DFT results

rhombohedral ordered Zr0.5Ti0.5N (R-3m) by DFT-r2SCAN => electronic density of states near the Fermi level (within about 0.4 eV) 0.361 states/eV per atom